Within DFT-PBEsol, GaAl2In3P6 (C2/m, no. 12) (remark: without LO-TO splitting) is found to have a top zone-centre optical mode of 296 cm^-1.

Within DFT-PBEsol, Ti2MgO4 (Cmcm, no. 63) is found to have an atomic volume of 9.6 Å³ per atom.

Sc2NiAs (Amm2) (-3% biaxial strain in the (001) plane) was studied in PET-OMat-S (machine-learned potential), where its atomic volume equals 17.2 Å³ per atom.

Within DFT-HSE06, ScAuSe2 (R-3m) is found to have a calculated E_gap of 1.79 eV.

Within rVV10, Sc2Si (P-3m1) is found to have a density of states within about 0.2 eV of the Fermi energy of 1.391 states/eV per atom and a mean Fermi velocity ⟨vF⟩ of 1.873 10⁵ m/s.

Pt6MgAl (Fm-3m) was studied in DFT-PBEsol, where its minimum optical phonon frequency ω_min at the Γ point (imaginary modes negative) equals 53.59 cm^-1.

Within SevenNet-0 (machine-learned potential), SnInAgO4 (I-4, no. 82) is found to have a GH of 9.59 GPa, a VRH Young's modulus of 26.97 GPa, an elastic constant C11 of 62.19 GPa, an elastic constant C12 of 46.29 GPa, an elastic constant C13 of 45.03 GPa and an elastic constant C33 of 46.54 GPa.

Al2Ga2N3Sb (Amm2, no. 38) was studied in DFT-PBEsol (remark: without LO-TO splitting), where its top zone-centre optical mode equals 713 cm^-1.

Within DFT-HSE06, ZnMgTe2 (I-42d, no. 122) (biaxial ε∥ = +0.5%, (110) plane) (remark: without LO-TO splitting) is found to have a top zone-centre optical mode of 258 cm^-1.

Within DFT-HSE06, GePbN2O (Cm, no. 8) is found to have a calculated smallest direct gap of 2.088 eV.

SnAl4As2Se (I-42m, no. 121) was studied in DFT-PBEsol (remark: doubtful), where its electron effective mass m* equals 0.13 m0.

CaYPt2 (Fm-3m) was studied in DFT-HSE06, where its atomic volume equals 20.9 Å³ per atom.

Within PET-OMAD-S (machine-learned potential), ZnHgCd2Te4 (P3m1, no. 156) (+6.75% [0001]/[11-20] shear strain) is found to have a total energy per atom referenced to zero strain of 5.820 meV per atom and a shear stress τ of 0.841 GPa.

Within GAM, In3Al2P2Bi3 (R3m, no. 160) is found to have an atomic volume of 33.1 Å³ per atom.

SnGeSi2O8 (C2/m) was studied in HSE06+BSE, where its index of refraction at 589 nm (excitons included) equals 1.944.

GeSnSSe (Cm, no. 8) was studied in DFT-HSE06 (remark: doubtful: it relaxed to a cell whose proportions differ from the given one's by over 8%; without LO-TO splitting), where its top zone-centre optical mode equals 294 cm^-1.